1. zircon-type ZrSiO₄: r2SCAN bulk modulus 226 GPa; vs experiment: bulk modulus 225 GPa (zircon)